Zr2InN (R-3m) by PBEsol → density of states within about 0.2 eV of the Fermi level 0.441 states/eV per atom, mean Fermi velocity 3.677 10⁵ m/s, shear modulus (Hill average) 78.26 GPa, Young's modulus (Hill average) 198.4 GPa, elastic constant C11 263.5 GPa, elastic constant C12 68.47 GPa
ErFe2Si2 (I4/mmm) by MS-B86bl (remark: doubtful) → density of states within about 0.2 eV of the Fermi level 1.454 states/eV per atom
Pt2Pb3Se2Te3 (R3m) by r2SCAN+rVV10 → density of states within about 0.2 eV of the Fermi level 0.337 states/eV per atom
BaAuGe3 (I4mm) by HSE06 → density of states within about 0.2 eV of the Fermi level 0.196 states/eV per atom